crystal; space group; case; theory; remark; result
Ir2PtNiAl4; P4mm, #99; -; DFT-LDA; -; density of states within about 0.2 eV of the Fermi level 0.265 states/eV per atom
ScIn2Se4; R-3m; sheet, 1 layer; BEEF-vdW; -; density of states within about 0.2 eV of the Fermi level 0.620 states/eV per atom
Ta2NbCN2; P3m1; (11-20) surface, 8.9 Å film; DFT (r2SCAN); -; theoretical band gap 0.00 eV
ZrTaSi; P4/nmm, #129; (100) surface plane, 3.8 Å thick film; r2SCAN+SOC; doubtful: it includes the strain energy of another functional's geometry; surface energy 2.46 J/m²